formula; symmetry; functional; net moment [μB per atom]
CsMn₂P₂ (cesium manganese phosphide); I4/mmm; PBEsol; 0.72